Computed values

Formula & Functional & Remark & Result \\
\hline
SiH$_2$Cl adsorbed on the Ru(0001) surface & rev-vdW-DF2 & some starts fell apart, so it may be short-lived & shortest bond from adsorbate Si to surface Ru 2.33 Å; shortest bond from adsorbate H to surface Ru 1.69 Å; Si-H bond length within the adsorbate 1.86 Å; Si-Cl bond length within the adsorbate 2.06 Å \\
cyclo[C(CH$_2$CH$_3$)(SiCl$_2$)CHCHCHCH] on Ru/Si-terminated CsCl-type RuSi(110) & rev-vdW-DF2 & - & shortest bond from adsorbate Si to surface Ru 2.37 Å; shortest bond from adsorbate Si to surface Si 2.79 Å; shortest bond from adsorbate Cl to surface Ru 2.60 Å; shortest bond from adsorbate C to surface Ru 2.24 Å; longest C-C bond length within the adsorbate 1.58 Å; C-Si bond length within the adsorbate 1.96 Å \\